DFT (r2SCAN) predicts that InRuO4 (P2/c) has a shear modulus of elasticity of 75 GPa and a Young modulus of 199 GPa.